crystal & symmetry & method & 4d orbital population per Mo atom (occupied states) & 3p orbital population per Cl atom (occupied states) & occupied Cl 3p band center relative to the valence band maximum [eV] \\
\hline
MoCl$_{4}$ & P-31m, No. 162 & r2SCAN+U+rVV10 & 4.4 & 5.3 & -2.61 \\